Simulation summary

We ran DD-RSH-CAM on hafnium replacing tantalum in B-tantalum pentoxide (remark: spin-orbit coupling matters here, and is left out; less sure for a partly filled d or f shell; this method missed its lab check) and found that its transition level above valence band (+1/0) is 1.48 eV, its transition level below conduction band (+1/0) is 4.17 eV, its transition level above valence band (0/-1) is 1.72 eV and its transition level below conduction band (0/-1) is 3.94 eV.
When S on Si's site next to interstitial Ni in diamond cubic Si [Fd-3m] (net spin 1 μB at charge +1 and 0 μB at charge 0, in a metastable form at charge +1) is calculated with HSE06 (remark: it has rearranged away from the named sites), the transition level above valence band (+1/0) is 0.51 eV and the transition level below conduction band (+1/0) is 0.63 eV.
We ran r2SCAN+rVV10 on antimony substituting for germanium in a free-standing black-phosphorus-like puckered GeS monolayer (remark: such values missed their lab check) and found that its transition level above valence band (+1/0) is 1.04 eV, its transition level below conduction band (+1/0) is 0.95 eV, its transition level relative to the vacuum level (+1/0) is -4.30 eV, its transition level above valence band (0/-1) is 1.51 eV, its transition level below conduction band (0/-1) is 0.47 eV and its transition level relative to the vacuum level (0/-1) is -3.83 eV.
When bismuth replacing molybdenum in molybdenite (molybdenum disulfide) [P63/mmc] is calculated with r2SCAN+rVV10 with HSE06 band edges (remark: spin-orbit coupling matters here, and is left out; this method missed its lab check), the transition level above valence band (0/-1) is 0.55 eV and the transition level below conduction band (0/-1) is 0.93 eV.
We ran HSE06 on indium replacing hafnium in hafnium oxide (HfO2) [P42/nmc] (remark: the host's gap may be too narrow; not checked against measurements) and found that its transition level above valence band (-1/-3) is 5.42 eV and its transition level below conduction band (-1/-3) is 0.89 eV.
When aluminum replacing arsenic in monoclinic arsenic triselenide (on the 4e site with 3 Se neighbours at a mean 2.42 Å) is calculated with HSE06 (remark: a charge may not be stable; a lower state may be missing), the transition level above valence band (0/-2) is 1.88 eV and the transition level below conduction band (0/-2) is 0.18 eV.
We ran HSE06 on copper replacing zirconium in polar orthorhombic zirconia (remark: less sure for a partly filled d or f shell; the host's gap may be too narrow; this method missed its lab check) and found that its transition level above valence band (+3/+1) is 1.00 eV, its transition level below conduction band (+3/+1) is 4.52 eV, its transition level above valence band (+1/-1) is 1.31 eV, its transition level below conduction band (+1/-1) is 4.22 eV, its transition level above valence band (-1/-2) is 1.38 eV and its transition level below conduction band (-1/-2) is 4.15 eV.
We ran DD-r2SCAN on oxygen replacing carbon adjacent to the silicon vacancy in 4H-silicon carbide (on the hexagonal site of C and the quasi-cubic site of Si, net spin 1 μB at charge +1 and 2 μB at charge 0) (remark: may be a broken-symmetry spin state) and found that its transition level above valence band (+1/0) is 1.24 eV and its transition level below conduction band (+1/0) is 2.26 eV.
We ran HSE06 on lead replacing boron in h-boron nitride (remark: spin-orbit coupling matters here, and is left out; the host's gap may be too narrow; this method missed its lab check) and found that its transition level above valence band (+1/0) is 1.35 eV, its transition level below conduction band (+1/0) is 4.17 eV, its transition level above valence band (0/-1) is 2.13 eV and its transition level below conduction band (0/-1) is 3.38 eV.
We ran PBEsol on r2SCAN geometries on an additional scandium atom in the amorphous Al2O3 matrix (mean over cells' lowest sites) (remark: not checked against measurements; a learned potential made the glass; an electronic state is unsure; charge or spin leaves the guest in some cells; this method may prefer other sites) and found that its transition level above valence band (+3/+2) is 2.75 eV.
When In on Sn's site in free-standing monolayer SnSe (puckered) is calculated with HSE06 (remark: one charge is never the lowest in HSE06 (negative U); such values missed their lab check), the transition level above valence band (+1/0) is 0.71 eV, the transition level below conduction band (+1/0) is 0.89 eV, the transition level relative to the vacuum level (+1/0) is -4.07 eV, the transition level above valence band (0/-1) is 0.61 eV, the transition level below conduction band (0/-1) is 0.99 eV and the transition level relative to the vacuum level (0/-1) is -4.17 eV.
When Sn on Ga's site in wurtzite GaN [P63mc] is calculated with DD-RSH-CAM + a hydrogenic model with r2SCAN's band mass (remark: this method missed its lab check), the transition level above valence band (+1/0) is 3.61 eV and the transition level below conduction band (+1/0) is 0.03 eV.